Computed values

Within r2SCAN+D3(BJ), ZnSF (C2, No. 5) is found to have a mean high-frequency relative permittivity of 3.203 and a direction-averaged n(0) of 1.790.
CsAgC2 (C2/m) was studied in DFT-PBEsol (remark: doubtful: it relaxed to a cell whose proportions differ from the given one's by over 8%), where its mean high-frequency relative permittivity equals 3.333 and its direction-averaged n(0) equals 1.826.
ordered Mg0.5Cd0.25Zn0.25S (Cm, No. 8) was studied in DFT-PBEsol, where its mean high-frequency relative permittivity equals 5.049 and its direction-averaged n(0) equals 2.247.
Within DFT-PBEsol, ordered Cs1.5Rb0.5AuAs (Pm, No. 6) (remark: doubtful) is found to have a mean high-frequency relative permittivity of 7.442 and a direction-averaged n(0) of 2.728.